Calculated properties

formula	space group	system	method	result
MgPt2Sn3	P-4m2	(201) surface	r2SCAN	surface energy γ 0.88 J/m2
B2 CoAl	Pm-3m	neutral point defect V_Co, Co-rich limit	r2SCAN	formation energy 1.37 eV